Mg2In7 [P-31m], (0001) surface, 7.3 Å film by r²SCAN+SOC → computed bandgap energy 0.00 eV
InLa3Mg3Pd2 [#189] by r²SCAN → computed bandgap energy 0.00 eV